{"formula": "Ca3RhIn3Ge2(10-10) slab", "sg": "P-62m, no. 189", "case": "6.3-Å-thick slab", "xc": "r²SCAN", "surface energy per unit area [J/m2]": 1.01}
{"formula": "Sr3ZnN", "sg": "Pm-3m, no. 221", "case": "neutral N vacancy defect (VN), 35-atom cell, chemical potentials of the pure elements", "xc": "r²SCAN", "ΔE_f [eV]": 1.39}
{"formula": "MgPd5Ag4", "sg": "P4/mmm, no. 123", "xc": "HSE06", "calculated bandgap energy [eV]": 0.00}
{"formula": "Y2IrSi(010) slab", "sg": "Amm2, no. 38", "case": "8.3-Å-thick slab", "xc": "optB88-vdW", "remark": "doubtful: it includes the strain energy of another functional's geometry", "surface energy per unit area [J/m2]": 1.59}
{"formula": "YGe3", "sg": "Cmcm", "xc": "vdW-DF3-opt1", "electronic density of states near the Fermi level (within about 0.2 eV) [states/eV per atom]": 0.312}
{"formula": "Al6PAs5", "sg": "Cm", "case": "(010) surface, 18.0 Å film", "xc": "PBEsol", "calculated smallest valence-to-conduction band gap at the same k-point [eV]": 1.411}
{"formula": "CuCd2InSe4(010) slab", "sg": "Cm, no. 8", "case": "10.5-Å-thick slab", "xc": "r²SCAN+D3(BJ)", "surface energy per unit area [J/m2]": 0.48}
{"formula": "Heusler NbNi2Sn", "xc": "HSE06", "electronic density of states near the Fermi level (within about 0.4 eV) [states/eV per atom]": 0.391}
{"formula": "Sr3Au4Cu2(001) slab", "sg": "C2/m, no. 12", "case": "8.4-Å-thick slab", "xc": "r²SCAN", "⟨d_NN⟩ [Å]": 2.743, "vertical distance between the film's topmost and bottommost nuclei [Å]": 6.178, "minimum interatomic distance [Å]": 2.523}
{"formula": "Zr2TiTe6", "sg": "C2/m", "xc": "r²SCAN+D3(BJ)", "electronic density of states near the Fermi level (within about 0.2 eV) [states/eV per atom]": 0.287}
{"formula": "Li4IrO5(100) slab", "sg": "I4/m, no. 87", "case": "9.9-Å-thick slab", "xc": "HSE06", "remark": "doubtful: the cell's symmetry or starting geometry may have kept it from a lower structure", "vacuum work function [eV]": 5.92}
{"formula": "TaCo3(0001) slab", "sg": "P6_3/mmc, no. 194", "case": "8.2-Å-thick slab", "xc": "SOGGA", "calculated bandgap energy [eV]": 0.00}
{"formula": "Ag3ZnIn8", "case": "(111) surface slab, about 11 Å thick, with aluminum in place of the outermost indium", "xc": "r²SCAN", "vacuum work function [eV]": 4.24}
{"formula": "Ga7Al3(100) slab", "sg": "C2/m, no. 12", "case": "7.4-Å-thick slab", "xc": "HSE06", "remark": "doubtful: it includes the strain energy of another functional's geometry", "surface energy per unit area [J/m2]": 0.71}
{"formula": "Y2PdGa(110) slab", "sg": "Fm-3m, no. 225", "case": "12.4-Å-thick slab", "xc": "HSE06", "remark": "doubtful: it includes the strain energy of another functional's geometry", "surface energy per unit area [J/m2]": 1.05}
{"formula": "Hg2SeTe(100) slab", "sg": "Pmn2_1, no. 31", "case": "4.5-Å-thick slab", "xc": "LAK", "remark": "doubtful: it includes the strain energy of another functional's geometry", "surface energy per unit area [J/m2]": 0.12}
{"formula": "CsO4Br", "sg": "I4_1/amd, no. 141", "xc": "HSE06", "electron effective mass m* [m0]": 0.62}
{"formula": "CaSn2Te3(10-10) slab", "sg": "P-3m1, no. 164", "case": "3.9-Å-thick slab", "xc": "PBEsol", "calculated smallest valence-to-conduction band gap at the same k-point [eV]": 0.466}
{"formula": "Ni12AlAs3", "sg": "P4/mmm, no. 123", "xc": "PBEsol", "C33 [GPa]": 296.5, "C44 [GPa]": 100.0, "Hill-averaged Poisson ratio": 0.321}
{"formula": "Na3Sr2CaSb2Bi", "sg": "Amm2, no. 38", "xc": "r²SCAN", "unit cell dimension a [Å]": 4.837, "b [Å]": 14.09, "cell parameter along the c axis [Å]": 8.280}
{"formula": "Pt2Cu(0001) slab", "sg": "P6_3/mmc, no. 194", "case": "6.6-Å-thick slab", "xc": "HSE06", "remark": "doubtful", "electronic density of states near the Fermi level (within about 0.2 eV) [states/eV per atom]": 0.339}
{"formula": "Pd3Tl2S2", "sg": "R-3m", "case": "Sn substituting for Tl (8-fold site), 1 in 8", "xc": "AM05", "electronic density of states near the Fermi level (within about 0.4 eV) [states/eV per atom]": 0.532}
{"formula": "TaMoC2", "sg": "P3, no. 143", "case": "Ta-site Zr (ZrTa) (site 1 of 3), substitution level 1/9", "xc": "MS-B86bl", "electronic density of states near the Fermi level (within about 0.4 eV) [states/eV per atom]": 0.308}
{"formula": "Mg5Au3", "sg": "P63/mcm", "case": "Li substituting for Mg (8-fold site), 1 in 20", "xc": "LDA", "remark": "doubtful: it includes the strain energy of another functional's geometry", "energy of substitution [eV]": -0.07}
{"formula": "SrMgRh2Ge2", "sg": "P4mm", "case": "As substituting for Ge (site 1 of 2), 1 in 8", "xc": "HSE06", "remark": "doubtful: it includes the strain energy of another functional's geometry", "energy of substitution [eV]": -0.23}
{"formula": "CuSn4", "sg": "P4/nbm", "xc": "PBEsol+D3(BJ)", "remark": "doubtful: it includes the strain energy of another functional's geometry", "ΔE_f [eV per atom]": -0.06}
{"formula": "Y2Sc3AlN6", "sg": "C2", "case": "Zr substituting for Sc (site 2 of 3), 1 in 12", "xc": "r²SCAN", "unit cell dimension a [Å]": 5.645, "b [Å]": 9.736, "cell parameter along the c axis [Å]": 5.614, "mean dopant–neighbour distance over the 6 closest atoms [Å]": 2.246, "per-atom volume change ΔV/V_0 [%]": 0.205}
{"formula": "InGa4PSb4", "sg": "R3m, no. 160", "case": "neutral antisite In on the Sb sublattice (InSb) (site 2 of 4), 30 atoms/cell", "xc": "HSE06", "electronic density of states near the Fermi level (within about 0.4 eV) [states/eV per atom]": 0.183}
{"formula": "SrCaCr2O8", "sg": "I-4m2", "case": "neutral F interstitial, 36-atom cell, from the pure elements", "xc": "r²SCAN", "ΔE_f [eV]": 0.04}
{"formula": "Li3Ba2TaN4", "sg": "C2/c", "case": "(001) surface, 14.4 Å film", "xc": "r²SCAN", "IP [eV]": 3.01}
{"formula": "YFBr2", "sg": "Immm, no. 71", "case": "freestanding sheet, 4L", "xc": "HSEsol", "IP [eV]": 8.30}
{"formula": "AgAl4", "sg": "I4/mmm, no. 139", "case": "Ag-site Pd (PdAg), substitution level 1/5", "xc": "vdW-DF2", "remark": "doubtful", "electronic density of states near the Fermi level (within about 0.4 eV) [states/eV per atom]": 0.359}